We ran r2SCAN on rhombohedral Na1 Pd4 Sb2 (R-3m) and found that its density of states within about 0.2 eV of the Fermi level is 0.477 states/eV per atom.